{"compound": "wurtzite ZnO", "space_group": "P63mc", "system": "Ga incorporated on the Zn sublattice adjacent to Mg incorporated on the Zn sublattice, net charge +1 e", "method": "r2SCAN meta-GGA", "remark": "such values missed their lab check, which had only other elements", "initial-state chemical shift of the Zn 2p binding energy with respect to the defect-free host, averaged over 4 atoms located 2.8 Å from the center of the defect [eV]": 0.55, "initial-state chemical shift of the Zn 2p binding energy with respect to the defect-free host, averaged over 2 atoms located 4.6 Å from the center of the defect [eV]": 0.28}